DFT results

Q: What does r2SCAN+rVV10 give for the band of the O-H stretch of hydrogen-bonded OH2 bonded to Al (the 5th highest in wavenumber of 6 such; one mode per cell) on OH/H₂O-terminated AlN(0001) (3:1 ratio, all surface Al atoms capped) (cell area 1.0 nm²) (remark: the slab has an unscreened polarization field; noisy force constants)?
A: The Cartesian force constant between the bond's two atoms (along the bond) is 25.6 eV/Å².

Q: What does r2SCAN+rVV10 give for the band of the Ga-F stretch of F bonded to Ga (4 modes per cell) on fluorinated β-Ga2O3(010), with 2.9 terminal F and 8.7 bridging F per nm² (cell area 1.4 nm²) (remark: noisy force constants)?
A: The Cartesian force constant between the bond's two atoms (along the bond) is 23.2 eV/Å².